Simulation summary

a polycrystalline fluorite CoSi2 interconnect line with no liner (trench AR 2, 295 K, non-specular walls, grains one line-width long) was studied in r²SCAN + a Boltzmann-Landauer line model (remark: not checked against measurements; some of the line model's inputs missed their lab checks; the grain boundaries' resistance may not be converged; a grain boundary is taken without spin, though a magnetic state lies lower; the grain boundaries' resistance may depend on the cell), where its resistivity including size effects at 8 nm trench width equals 46.5 μΩ cm, its resistivity including size effects at 10 nm trench width equals 38.9 μΩ cm, its resistivity including size effects at 15 nm trench width equals 28.7 μΩ cm, its resistivity including size effects at 20 nm trench width equals 23.7 μΩ cm and its resistivity including size effects at 50 nm trench width equals 14.6 μΩ cm.
Within r²SCAN + a Boltzmann-Landauer line model, a polycrystalline C11b WSi2 interconnect line with no liner (trench twice as deep as wide, 295 K, diffuse walls, grains as long as the conductor is wide) (remark: not checked against measurements; some of the line model's inputs missed their lab checks; the grain boundaries' resistance may depend on the cell; the grain boundaries' resistance may not be converged; another form of a grain boundary would change it) is found to have a resistivity including size effects at 8 nm trench width of 288 μΩ cm, a resistivity including size effects at 10 nm trench width of 233 μΩ cm, a resistivity including size effects at 15 nm trench width of 159 μΩ cm, a resistivity including size effects at 20 nm trench width of 122 μΩ cm and a resistivity including size effects at 50 nm trench width of 55.1 μΩ cm.